Calculated properties

According to r²SCAN, against HSE06's band edges, Fe on Si's site in δ′-SrSiO3 (space group P21/c) has a defect's donor level, below the conduction-band bottom of 5.46 eV, a defect's acceptor level, above the valence-band top of 2.44 eV and a defect's deepest level, from the nearer band edge of 2.44 eV.

At the DD-r²SCANH with spin-orbit coupling level, SrZn2O3 (space group Pnma) shows an excess of the least direct gap over the band gap by DD-r2SCANH of 0.00 eV.

According to r²SCAN+rVV10, the (11-20) surface of CdGaSbS (space group R3m) has a semilocal electron affinity of 4.24 eV and a semilocal ionisation energy of 4.81 eV.

According to r²SCAN, Sr₂Fe₂Ge₂N (space group C2/m) has a density of 5.41 g/cm³, an energy above competing phases of -8 meV/atom, a cohesive energy of 4.18 eV/atom and a states at Fermi level of 0.26 per eV per atom.